Simulation summary

compound, case, theory, remark, "core-level N 1s binding-energy shift (relative to N bonded to 2 C and Si in gaseous SiH2(NEt2)2, after adding the adsorbate-free surface's work function) [eV]", "initial-state part of the N 1s shift (relative to N bonded to 2 C and Si in gaseous SiH2(NEt2)2, after adding the adsorbate-free surface's work function) [eV]", "final-state (screening) part of the N 1s shift (relative to N bonded to 2 C and Si in gaseous SiH2(NEt2)2, after adding the adsorbate-free surface's work function) [eV]"
adsorbate-free W(110), "N atom (in C8H21N2Si; bonded to 2 C and Si, and to W of the surface) of reacted SiH2(NEt2)2 (split into C8H21N2Si (on W) and H (on W)), adsorbed at a surface density of 0.67 × 10¹⁴ per cm²", r2SCAN ΔSCF on r2SCAN+rVV10 geometries, not checked against measurements; other products may be lower, 0.38, 3.00, -2.62